Computed values

We ran r2SCAN on the (001) surface of PbGaO₄B (Pnma) (outermost layer O, subsurface Pb, B, 2 O, O and 2 Ga, from the bulk band edges) and found that its E_vac − E_CBM is 3.91 eV. When the (010) surface of InBa₂SbSe₅ (Cmc2₁) (outermost layer Se, subsurface Se, from the bulk band edges) is calculated with HSE06, the E_vac − E_CBM is 4.30 eV. We ran r2SCAN on the (112̄0) surface of ordered Sr₃.₅Ca₀.₅PtO₆ (R32) (outermost layer 2 Sr, subsurface 2 O, from the bulk band edges) and found that its E_vac − E_CBM is 0.68 eV. When the (112) surface of NiSO4 (Cmcm) (ending in O over O, from the bulk band edges) is calculated with r2SCAN+U, the E_vac − E_CBM is 4.58 eV. We ran r2SCAN+U on the (111) surface of Na₂MnS₂O₈ (C2/c) (outermost layer Na, subsurface O, from the bulk band edges) and found that its E_vac − E_CBM is 0.46 eV. We ran r2SCAN+rVV10 on the (100) surface of TaBaRbS₄ (Pnma) (outermost layer Rb, subsurface 2 S, S, Ta and BaS, from the bulk band edges) and found that its E_vac − E_CBM is 2.81 eV. We ran r2SCAN on the (310) surface of Ba₄NaSb₃O₁₂ (Im3̄m) (outermost layer 2 O (out of 3 O), subsurface Ba₂Sb₂O₂, from the bulk band edges) and found that its E_vac − E_CBM is 2.88 eV. When the (100) surface of CuGd₂O₄ (Cmce) (outermost layer half a layer of CuO₂, subsurface Gd, from the bulk band edges) is calculated with HSE06, the E_vac − E_CBM is 4.18 eV.